Calculated properties

## NiPdPtAl (Pmmm)
r²SCAN results
DOS at E_F with SOC: 0.58 per eV per atom

## V2WMo2 (C2/m, No. 12)
r²SCAN results
DOS at E_F with SOC: 0.53 per eV per atom

## YbPt2Si (Pnma, No. 62)
r²SCAN results
DOS at E_F with SOC: 1.53 per eV per atom

## Y2Pt9Cu (P4/mmm)
r²SCAN results
DOS at E_F with SOC: 0.85 per eV per atom
spin-orbit-corrected cohesive energy E_coh: 5.55 eV per atom

## InSn5Te6 (C2/m, No. 12)
r2SCAN+rVV10 results
DOS at E_F with SOC: 0.33 per eV per atom

## Ti7Rh4Ir2B8 (Pm)
r²SCAN results
DOS at E_F with SOC: 0.38 per eV per atom
spin-orbit-corrected cohesive energy E_coh: 6.45 eV per atom

## MnRh14Pt (P4/mmm, No. 123)
r²SCAN results
DOS at E_F with SOC: 1.17 per eV per atom
spin-orbit-corrected cohesive energy E_coh: 5.19 eV per atom

## Sc4GeBiSe2 (P2/m, No. 10)
r²SCAN results
DOS at E_F with SOC: 0.31 per eV per atom

## MgAu4Bi5 (C2/m, No. 12)
r2SCAN+rVV10 results
DOS at E_F with SOC: 0.25 per eV per atom

## Au4GaSn2Sb (P2/m, No. 10)
r²SCAN results
DOS at E_F with SOC: 0.44 per eV per atom

## Sc4IrTe (Pnma, No. 62)
r²SCAN results
DOS at E_F with SOC: 0.69 per eV per atom

## VPd5Pt6 (Immm, No. 71)
r²SCAN results
DOS at E_F with SOC: 1.25 per eV per atom

## Sr2YTe3 (C2/m, No. 12)
r2SCAN+rVV10 results
DOS at E_F with SOC: 0.38 per eV per atom

## CaAu4Sb (F-43m, No. 216)
r²SCAN results
DOS at E_F with SOC: 0.42 per eV per atom

## Sr8GaSn2 (C2/m, No. 12)
r²SCAN results
DOS at E_F with SOC: 0.38 per eV per atom

## Mg8GaSn2 (C2/m, No. 12)
r²SCAN results
DOS at E_F with SOC: 0.35 per eV per atom